Simulation summary

DFT (PBEsol) predicts that Na4MnN2S (space group P4/mmm) (at 6 GPa) has a computed VBM–CBM gap of 0.00 eV.
DFT (r2SCAN) predicts that Sr2NbWO6 (space group P4/m) (at 12 GPa) has a volumetric strain of -5.489 %.
PBE+D3(BJ) gives In₂TeSe (space group Cm) a shortest In–X distance (X in the first shell) of 2.699 angstrom and a maximum first-shell In–neighbour separation r_max of 2.910 angstrom.
In the lab, unstrained La2O3 (P-3m1) shows a band gap of 5.9 eV. GW (G0W0@PBE) gives hexagonal La₂O₃ (-3% biaxial strain parallel to (0001), zero out-of-plane strain) (remark: doubtful: the step to a band edge, which was taken from another method's bands, may not hold here) a computed VBM–CBM gap of 5.27 eV.
Experimentally, TaZn2 (P63/mmc) has a = 5.07, c = 8.21 Å (MgZn2 type (C14)). DFT (PBE) gives TaZn₂ (space group P6₃/mmc) an a-axis lattice constant of 5.060 angstrom, a cell parameter along the c axis of 8.105 angstrom, a crystallographic density D_x of 11.52 g/cm^3, an avg. NN distance r_NN of 2.617 angstrom, a shortest Ta–X distance (X in the first shell) of 2.927 angstrom and a maximum first-shell Ta–neighbour separation r_max of 3.125 angstrom.
Experiment gives ZrO2 (P42/nmc) an electronic permittivity of 4.9 (tetragonal, orientation average). Experiment gives ZrO2 (baddeleyite, P21/c) a size of the birefringence of 0.07 (single crystal, at 589 nm). Experiment gives ZrO2 (tetragonal, P42/nmc) a refractive index of 2.05 (film, visible region, approximate). DFT-LDA predicts that ZrO₂ (space group P4₂/nmc) has a frequency of the lowest Γ-point optical mode (negative values denote imaginary frequencies) of 143.0 1/cm, a one-third of the trace of the high-frequency dielectric tensor of 5.596, a directionally averaged long-wavelength refractive index of 2.365 and a Δn (n_e − n_o) of -0.110.
HSEsol predicts that Cu₂ClI (space group Pmc2₁) has a computed minimum direct band gap of 2.271 eV.
DFT (PBEsol) gives InAlAsSb (space group R3m) (constrained to the InGaAsSb lattice) a computed VBM–CBM gap of 0.00 eV.
PET-MAD-S 1.6+D3(BJ) (machine-learned potential) gives Ga₄TeSe₃ (space group P2/m) (biaxial ε_∥ = +3%, (001) plane) an energy difference ΔE with respect to the unstrained lattice of 14.77 meV/atom and an average in-plane normal stress (+ tensile, − compressive) of 2.894 GPa.
Experiment gives RbBr (Fm-3m) at ambient pressure a band gap of 7.7 eV (single crystal). HSE06@PBE predicts that NaCl-type RbBr (under 2 GPa) has a computed VBM–CBM gap of 5.66 eV.
PET-OMAD-S+D3(BJ) (machine-learned potential) predicts that 1T-HfSe₂ (space group P3̄m1) (biaxial ε_∥ = -0.8%, (0001) plane) (remark: without LO-TO splitting) has a highest phonon wavenumber at q = 0 (without LO–TO splitting) of 228 1/cm.
DFT-LDA gives Cu₂SnS₃ (space group Cc) (biaxial ε_∥ = -2%, (001) plane) an energy difference ΔE with respect to the unstrained lattice of 7.501 meV/atom and an average in-plane normal stress (+ tensile, − compressive) of -3.177 GPa.